PBEsol gives monoclinic C2 Si1 Zr1 (Cm) a mean interatomic distance between zirconium and its 4 nearest neighbouring atoms of 2.192 Å.